Simulation summary

Q: What does ωB97M-V//ωB97X-D3(BJ) give for GeHFCl2⁺ → H⁺ + GeFCl2 in the gas phase (remark: not checked against measurements)?
A: The 0 K dissociation energy is 5.41 eV.

Task: estimate the HSE06+rVV10 on r2SCAN+rVV10 geometries result for single-atom Li on a suspended graphene sheet with a 4N-substituted divacancy rim (remark: the same calculation in r2SCAN+rVV10 missed its lab check).
Answer: binding energy at the most stable site, relative to the free atom (positive = bound) 5.29 eV and energy change from an adatom on the pristine sheet to the most stable site -3.97 eV

Task: estimate the DD-PBE0 on HSE06 geometries result for the Al_Si–V_Si pair in Si (charge 0, spin 1/2, about C2h symmetry, nucleus: Si with 4 Si at 2.34 to 2.36 Å, 2.36 Å from the atom with the most spin, mean of 4 alike) (remark: sensitive to the k-mesh).
Answer: spin-up minus spin-down electron count in the atom's Voronoi cell 0.018 electrons

Q: What does binary-encounter-Bethe (BEB) theory on Hartree-Fock orbitals with an ωB97M-V threshold give for gaseous GeCl2(NMe2) (name: dichloro(dimethylamido)germanium) (remark: not checked against measurements; its ionization threshold is unsure)?
A: The total electron-impact ionization cross section at 10 eV is 0.202 Å², the total electron-impact ionization cross section at 12 eV is 0.577 Å², the total electron-impact ionization cross section at 15 eV is 2.15 Å², the total electron-impact ionization cross section at 20 eV is 5.87 Å², the total electron-impact ionization cross section at 30 eV is 11.3 Å² and the total electron-impact ionization cross section at 50 eV is 15.7 Å².

Q: What does r2SCAN+rVV10 give for HCOOH adsorbed at the fluorinated (10-10) face of wurtzite ZnO, 11.9 F per square nanometre (adsorbed as the whole molecule, 0.75 per square nanometre) (remark: the surface is metastable, as it has a lower form; at best metastable, as a reacted form is lower in r2SCAN+rVV10)?
A: The closest bonding distance of adsorbate O to surface Zn is 2.11 Å, the shortest O-H···F hydrogen bond length, from adsorbate H to acceptor F is 1.55 Å, the largest change in d(C–O) from the free to the adsorbed molecule is -0.053 Å, the largest change in d(O–H) from the free to the adsorbed molecule is 0.036 Å and the largest change in d(C–H) from the free to the adsorbed molecule is -0.005 Å.

Task: estimate the r2SCAN+rVV10 result for one H2O molecule in hydrogenated amorphous silicon carbonitride (SiCN:H) with 39% H (modelled as Si36N22C28H54) (at one cell's lowest site, centred 2.33 Å from the nearest atom of the undisturbed glass, closest contact H to N 1.98 Å, at rest) (remark: the glass is a bond-switching model; for the intact gas, which may also react with the glass).
Answer: net Bader charge on the molecule -0.02 e, bond length (maximum over the molecule's bonds) 0.980 Å, largest atomic displacement u_max (glass atoms only) 0.12 Å and E_strain (glass) 0.03 eV

Q: What does rev-vdW-DF2//r2SCAN+rVV10 give for (2,4-dimethylpentadienyl)(ethylcyclopentadienyl)ruthenium adsorbed on a full inhibitor layer of ethanol (bound by EtOH → C2H5O* + ½ H2; 6.7 per nm²), less one molecule per cell, on pristine TiN(100) (1.78 nm² periodic slab model) (remark: not checked against measurements)?
A: The molecular E_ads, negative for exothermic adsorption is -0.61 eV.

Task: estimate the PBE0-D3(BJ)//ωB97X-D3(BJ) result for the gas-phase adduct of Al(CH3)2Cl with SiH3N(CH3)2 preceding ligand exchange to Al(N(CH3)2)(CH3)Cl and SiH3CH3 (calculated as a singlet) (remark: not checked against measurements).
Answer: enthalpy minus the summed enthalpies of the isolated reactants, all at 298 K -108.8 kJ mol⁻¹

Task: estimate the B2GP-PLYP-D3(BJ)//ωB97X-D3(BJ) result for the gas-phase EI fragmentation pathway HfO2 + e⁻ → HfO + O⁺ + 2e⁻ (remark: not checked against measurements).
Answer: 0 K thermochemical threshold energy 19.08 eV

Q: What does DFT (r2SCAN) give for Sn on Zr's site in monoclinic ZrO2 (space group P21/c) (charge 0, atom: O with 3 Zr at 2.12 to 2.23 Å and 1 Sn at 2.42 Å, 2.4 Å from the defect)?
A: The QTAIM atomic charge of O in the ground state is -1.34 e and the defect-induced change in the Bader charge on oxygen is 0.02 e.

Task: estimate the HISS result for O vacancy with added N near the amorphous SiO2/amorphous InGaZnO4 interface (z = 0.8 Å into amorphous InGaZnO4, with z = 0 at interface 1) (remark: one site in one model; a metastable level in HSE06; the glass itself may hold the carrier; includes a wider rearrangement of the stack; the same calculation in HSE06 missed its lab check).
Answer: +3/+2 CTL referenced to the VBM of amorphous InGaZnO4 2.95 eV and +2/+1 CTL referenced to the VBM of amorphous InGaZnO4 2.58 eV

Q: What does PBE0-D3(BJ)/SMD//B3LYP-D4 give for the aqueous reaction H2O + Zr(OH)3(OHf(OH)3) → Hf(OH)4 + Zr(OH)4 (undissociated molecules at 1 mol/L in pure water, no explicit solvent) (remark: checked against only a few measurements)?
A: The G(products) − G(reactants) at 25 °C is 5.5 kJ mol⁻¹.

Q: What does LAK give for TlMo6S8 (space group R-3) (r2SCAN structure)?
A: The ballistic-limit conductance per cross-sectional area, current crossing the (0001) plane is 0.187 ×10¹⁵ S/m², the ballistic-limit conductance per cross-sectional area, current crossing the (10-10) plane is 0.189 ×10¹⁵ S/m², the ballistic-limit conductance per cross-sectional area, current crossing the (11-20) plane is 0.188 ×10¹⁵ S/m² and the ballistic-limit conductance per cross-sectional area, current crossing the (10-11) plane is 0.190 ×10¹⁵ S/m².

Task: estimate the DFT (r2SCAN) result for trigonal SiO2 (space group No. 152) (α-quartz structure, (10-11)[-12-10] shear, all other stress components relaxed) (remark: not checked against measurements; the functionals may not fail in the same way; the indices depend on the axes' setting, which may be turned 180° about c from the usual one).
Answer: critical engineering shear strain at the stress peak 36.4 %

Task: estimate the scalar-relativistic MP2 result for an isolated pair of neutral Nb and Cd atoms (lowest electronic state found, classical scattering by the repulsive part of the potential, by centre-of-mass energy) (remark: not checked against measurements; less sure, as one determinant describes the pair poorly).
Answer: cross section for momentum transfer at an energy of 100 eV 5.05 Å², cross section for momentum transfer at an energy of 300 eV 3.19 Å², cross section for momentum transfer at an energy of 1000 eV 1.82 Å² and cross section for momentum transfer at an energy of 3000 eV 0.984 Å²

Task: estimate the r2SCAN+rVV10 result for the reaction [C5H14NSi]* + Hf(OiPr)4 → OiPr* + [C5H14NSi]Hf(OiPr)3* (Hf(OiPr)4 = tetraisopropoxohafnium) at a full inhibitor layer of (dimethylamino)trimethylsilane (bound by SiMe3(NMe2) → SiC5H14N* + ½ H2; 2.0 per nm²) on W (110), bare (1.48 nm² periodic slab model).
Answer: Bader charge on the reacting W atom in the transition state 0.27 e, Bader charge on the reacting N atom in the transition state -1.48 e, Bader charge on the reacting Hf atom in the transition state 2.59 e and Bader charge on the reacting O atom in the transition state -1.23 e

Task: estimate the r2SCAN ΔSCF on r2SCAN+rVV10 geometries result for a surface Ni atom (bonded to 6 Al and 4 Ni, and to Ta of the adsorbate; 0.1 Å below the adsorbate-free surface's top heavy atom) beside intact adsorbed TaCl5 on pristine NiAl(110) (surface coverage 1.08 nm⁻²) (remark: its lab check passed, but had no case like this).
Answer: Ni 2p3/2 core-level binding energy relative to EF (calibrated against one experimental peak) 853.43 eV, Ni 2p3/2 core-level shift with respect to the substrate line 0.55 eV, Ni 2p3/2 BE shift from the substrate line (initial-state part only) 0.65 eV and Ni 2p3/2 XPS shift due to final-state effects, measured from the substrate's own peak -0.10 eV

Q: What does CCSD(T)//ωB97X-D3(BJ) give for NCO⁻ formation from SiH3(NCO) by gas-phase DEA with loss of neutral SiH3 (remark: not checked against measurements)?
A: The 0 K thermochemical threshold energy is 1.38 eV.

Q: What does HSE06-D3//r2SCAN+rVV10 give for EtSH adsorbed on hydroxylated bixbyite Y2O3(111), with 3.1 bridging OH per nm² (coverage 0.52 per nm², reacted: split into C2H5S (on Y) and H (on O), 1 S-H bond opened) (remark: not checked against measurements; other products may be lower)?
A: The E_ads for reactive adsorption from the gas phase (negative if exothermic) is -2.23 eV.

Q: What does RPBE on r2SCAN+rVV10 geometries give for a shorted FeCAP made of (001)-oriented Pca21 Hf0.5Zr0.5O2 and Mo(110) electrodes (8 cation planes thick, ordered alloy, bcc Mo strained to fit the film, abrupt single-domain model, polarization counted from cubic fluorite, with 1/2 H added for each outermost cation at its top interface, at the top electrode) (remark: the same calculation in r2SCAN+rVV10 missed its lab check; includes any change in the interface's bonding)?
A: The change in electron Schottky barrier height on polarization reversal (P away from minus toward the electrode) is -0.24 eV.

Q: What does LAK + Boltzmann transport with a constant mean free path give for BaPd2Bi2 (space group P21/m) (r2SCAN structure, axes b < a < c) (remark: the same calculation in r2SCAN missed its lab check; without dispersion, so weakly bound layers or chains may lie too far apart; so anisotropic that a polycrystal's value can lie far from the mean)?
A: The orientation-averaged normal Hall coefficient at 295 K (low field, negative for n-type conduction) is 0.380 ×10⁻¹⁰ m³/C.

Task: estimate the PBE0-D3(BJ) result for gaseous Fe(CO)4(PMe3).
Answer: Fe-C internuclear separation (center-ligand) 1.765 Å, Fe-P internuclear separation (center-ligand) 2.209 Å, intrinsic atomic orbital (IAO) charge of the central Fe atom 0.45 e and QTAIM atomic charge q(Fe) at the central atom 0.61 e

Q: What does LAK on r2SCAN geometries give for Nb-substituted In2O3 (Ia-3, 3.12% of In atoms replaced, dopant density 9.5×10²⁰ cm⁻³) (periodic supercell, dopant charge state q = 0, site next to 6 O, undoped r2SCAN cell parameters, site point group 2, SOC not included) (remark: the same calculation in HSE06 missed its lab check; another form is close in energy, and other methods may prefer it)?
A: The EF − E_VBM is 3.490 eV and the increase in the optical absorption threshold energy is 1.603 eV.

Q: What does r2SCAN on r2SCAN+rVV10 geometries give for a Zr atom (bonded to 4 N, and to O and Ir of the surface) of intact adsorbed Zr(NMe2)4 on p(2×2)-O/Ir(111) (0.25 ML, fcc hollow) (surface coverage 0.98 nm⁻²)?
A: The Q_Bader of Zr (ground state) is 2.34 e, the final-state Bader charge of Zr, including the core-hole charge is 2.15 e and the ΔN_Bader of the adsorbate (core-hole state minus ground state, overestimates charge transfer) is 0.87.

Task: estimate the rev-vdW-DF2 on r2SCAN+rVV10 geometries result for the reaction Si-C + H2O → Si-OH + H-C of one molecule with one Si-C bond in H-free a-SiO_xC_y with 9 at.% C (cell composition Si42C10O64) (local environment of one typical 1.87 Å bond: 2 O and 2 C around the attacked Si, 4 Si around the leaving C, whose remaining bonds make 101°, 105° and 127° with that bond) (remark: the same calculation in r2SCAN+rVV10 missed its lab check on reaction energies; the glass is a bond-switching model).
Answer: ΔrE relative to the infinitely separated molecule and glass, negative if exoergic 1.35 eV

Q: What does PBE0-D3(BJ)//ωB97X-D3(BJ) give for CH3⁻ formation from CH3CF2CH3 by gas-phase DEA with loss of neutral CH3CF2 (parent molecule: 2,2-difluoropropane) (remark: not checked against measurements)?
A: The 0 K thermochemical threshold energy is 3.97 eV.

Task: estimate the LAK with a full core hole on r2SCAN geometries result for an O atom (of a hydroxyl; neighbours Zn at 2.16 Å (which has 5 O), In at 2.20 Å (6 O), In at 2.26 Å (6 O); H at 0.977 Å; 0.98 Å from the defect) at interstitial H (charge +1; as a hydroxyl; nearest metals Zn at 2.5 Å, Zn at 2.5 Å, In at 2.6 Å, Zn at 2.7 Å and In at 2.7 Å) in amorphous In-Ga-Zn oxide (In:Ga:Zn = 1:1:4) (1 eV broadening, energy scale calibrated to ZnO's measured peak) (remark: not checked against measurements; a learned potential made the glass; includes a lasting rearrangement of the glass).
Answer: O K-edge absorption cross section at the 1st of 2 peaks 1.29 Mb and O K-edge XANES peak height (absolute cross section, 2nd of 2 peaks) 0.83 Mb

Task: estimate the HSE06 on r2SCAN geometries result for a Ga atom (neighbours O at 1.85, 1.85, 1.87 and 1.88 Å; nearest metal Ga at 3.09 Å; 4.12 Å from the defect) at an O vacancy (charge +1; the missing O was bonded to 3 Ga; nearest metals Ga at 1.8 Å, Ga at 2.1 Å, Ga at 3.0 Å, Ga at 3.2 Å and Ga at 3.3 Å) in amorphous Ga2O3 (remark: not checked against measurements; a learned potential made the glass; this method's Ga and In couplings were 30 to 70% too small in two measured radicals; the isotropic part lacks core polarization; this form is never the stable one in HSE06).
Answer: A_iso(⁶⁹Ga) 33.7 MHz, gallium-69 principal hyperfine value of least magnitude 32.1 MHz, gallium-69 principal hyperfine parameter A of intermediate magnitude 32.6 MHz and largest-magnitude principal component of the gallium-69 hyperfine interaction 36.3 MHz

Task: estimate the r2SCAN+rVV10 result for atomic Cl adsorbed on aminated monoclinic HfO2(001), with 3.8 bridging NH2 and 3.8 bridging OH per nm² (coverage of 0.95 nm⁻²) (remark: the surface is metastable, as it has a lower form).
Answer: closest bonding distance of adsorbate Cl to surface Hf 2.60 Å

Q: What does ωB97M-V//ωB97X-D3(BJ) give for dissociative electron ionisation of an isolated TiCl3(NH3) molecule into TiCl2(NH3)⁺, atomic chlorine and 2 outgoing electrons (remark: not checked against measurements)?
A: The 0 K thermochemical threshold energy is 11.29 eV.

Q: What does r2SCAN+rVV10 give for the reaction N-SiH3* + N → N-SiH2* + NH (hydrogen abstraction by a radical; following N-H* + SiH3(NiPr2) → N-SiH3* + HNiPr2; the grafted Si is bonded to one NH of the surface) on (0001) face of β-Si3N4 bearing 6.0 NH2 and 6.0 NH per 100 Å² (computational cell spanning 1.50 nm^2) (remark: not checked against measurements)?
A: The overall reaction energy ΔE (isolated reactants → isolated products) is 0.27 eV, the ΔE (separated reactants → adsorbed products, before desorption) is 0.02 eV and the ΔE_des (gaseous product) is 0.25 eV.

Q: What does rev-vdW-DF2 give for CH3NCH2 adsorbed on Mo/N-terminated β-Mo2N(001) (remark: this method missed its lab check on binding energies)?
A: The adsorption Gibbs free energy ΔG_ads(T, p) at T = 200 °C and p = 10 Pa, harmonic approximation is -1.17 eV, the adsorption Gibbs free energy ΔG_ads(T, p) at T = 300 °C and p = 10 Pa, harmonic approximation is -0.89 eV and the adsorption Gibbs free energy ΔG_ads(T, p) at T = 400 °C and p = 10 Pa, harmonic approximation is -0.62 eV.